Calculated properties

When the elementary step SiH2I* → SiH2* + I* on the Si-terminated (011) surface of PtSi (axes b < a < c) is calculated with rev-vdW-DF2, the Si-I distance in the transition state (breaking bond) is 2.94 Å, the magnitude of the transition state's imaginary frequency (rigid slab) is 91 cm-1, the net Bader charge on the adsorbate in the transition state is 0.22 e and the zero-point correction to the forward barrier is -0.02 eV. We ran rev-vdW-DF2 on the conversion of SiI* to I* + Si* on a δ-Ni2Si(100) slab terminated by its Ni layer (bulk axes b < a < c) and found that its Si-I distance in the transition state (breaking bond) is 3.75 Å, its magnitude of the transition state's imaginary frequency (rigid slab) is 34 cm-1, its net Bader charge on the adsorbate in the transition state is 0.21 e and its zero-point correction to the forward barrier is 0.00 eV.